Pb4SnSSe4 (R3m), Cl substituting for S, 1 in 4 by DFT-LDA => calculated occupied-unoccupied gap 0.000 eV
ordered ZnSnP₁.₅Sb₀.₅ (C2, #5), Se incorporated on the Sb sublattice (SeSb), 1 in 4 by HSE06 hybrid DFT => calculated occupied-unoccupied gap 0.000 eV
Sb2AsS2 (C2/m), Be substituting for As, 1 in 6 by r2SCAN+D3(BJ) (remark: doubtful: a missing or small moment may come from starting with too little spin, or none) => calculated occupied-unoccupied gap 0.000 eV
2H delafossite AlAgO₂, vanadium incorporated on the Al sublattice, 1 in 8 by HSE06 hybrid DFT => calculated occupied-unoccupied gap 2.200 eV, total spin moment per cell 2 μ_B, maximum local spin moment 1.855 μ_B
BC8 Si, substitutional Mo impurity (MoSi), 1 in 64 by DFT (PBEsol) (remark: doubtful: the moment doesn't fit the electron count, so bands are partly filled on this k-mesh) => calculated occupied-unoccupied gap 0.000 eV
Bi₂Ba₅O₂ (P4/mmm, #123), neutral O vacancy (VO), 36-atom cell by DFT (PBEsol) (remark: doubtful: the moment doesn't fit the electron count, so bands are partly filled on this k-mesh) => calculated occupied-unoccupied gap 0.000 eV
SrCu2O2 (I41/amd), B substituting for Cu, 25% B by PBEsol+U (remark: doubtful: the cell's symmetry or starting geometry may have kept it from a lower structure) => calculated occupied-unoccupied gap 0.032 eV
Al₂In₄P₅As (Pmm2, #25), Ga incorporated on the Al sublattice (GaAl) (site 1 of 2), 1 in 4 by HSEsol => calculated occupied-unoccupied gap 1.524 eV
KCN₄HO₅ (Cc, #9), neutral N vacancy (VN) (site 3 of 4), 24-atom cell by DD-RSH-CAM => calculated occupied-unoccupied gap 6.156 eV, total spin moment per cell 1 μ_B, maximum local spin moment 0.612 μ_B
ordered Hg₀.₅Zn₀.₅Se₀.₂₅Te₀.₇₅ (P4̄m2, #115), Sb incorporated on the Zn sublattice (SbZn), 1 in 8 by DFT-LDA => calculated occupied-unoccupied gap 0.000 eV
Ga₇P₆Sb (R3m, #160), neutral Ga on the P site (GaP) (site 2 of 6), 42-atom cell by vdW-DF-C09 (remark: doubtful: the moment doesn't fit the electron count, so bands are partly filled on this k-mesh) => calculated occupied-unoccupied gap 0.000 eV
Sn2Ge4SeTe5 (Pm), Ga substituting for Ge (next to 6 Te), 1 in 8 by HSE06 hybrid DFT => calculated occupied-unoccupied gap 0.000 eV
Fe2Ge3 (P-4c2), neutral Fe vacancy (site 3 of 3), 40-atom cell by DFT (PBEsol) => calculated occupied-unoccupied gap 0.017 eV
Y2CN2O2 (P63/mmc), neutral C vacancy, 42-atom cell by RS-DDH => calculated occupied-unoccupied gap 3.149 eV, total spin moment per cell 2 μ_B, maximum local spin moment 0.402 μ_B
ordered In₀.₂Ga₀.₆Al₀.₂Sb (P1, #1), neutral Sb vacancy (VSb) (next to 2 Ga and 2 In), 30-atom cell by DFT (PBEsol) => calculated occupied-unoccupied gap 0.000 eV
HgSe (P4₂/mnm, #136), Cu incorporated on the Hg sublattice (CuHg), 1 in 16 by HSE06 hybrid DFT => calculated occupied-unoccupied gap 0.000 eV
Sn₂CN₂O (Pccn, #56), Ge incorporated on the N sublattice (GeN), 1 in 16 by HSE06 hybrid DFT => calculated occupied-unoccupied gap 0.670 eV, total spin moment per cell 1 μ_B, maximum local spin moment 0.229 μ_B
α-PbO₂, Gd incorporated on the Pb sublattice (GdPb), 1 in 8 by DFT (PBEsol) => calculated occupied-unoccupied gap 0.000 eV
Ag3SbSe3 (R-3), neutral Se-on-Sb antisite, 28-atom cell by DFT (PBEsol) => calculated occupied-unoccupied gap 0.000 eV
Hf2Sn2S5Se3 (Pm), Te substituting for S (site 3 of 5), 10% Te by rev-vdW-DF2 => calculated occupied-unoccupied gap 0.146 eV
AlSc₄Y₃N₈ (P2, #3) by DFT (PBEsol) => calculated occupied-unoccupied gap 0.111 eV
IrNi₂MgO₆ (R3, #146), neutral Ni on the Ir site (NiIr), 40-atom cell by HSE06 hybrid DFT (remark: doubtful) => calculated occupied-unoccupied gap 0.134 eV, total spin moment per cell 5 μ_B, maximum local spin moment 1.589 μ_B
ordered Ga₀.₆₂₅Al₀.₃₇₅As (P1, #1), neutral As on the Ga site (AsGa) (site 1 of 5), 32-atom cell by r2SCAN meta-GGA => calculated occupied-unoccupied gap 0.103 eV
TaAt4 (C2/m) by optB86b-vdW => calculated occupied-unoccupied gap 0.127 eV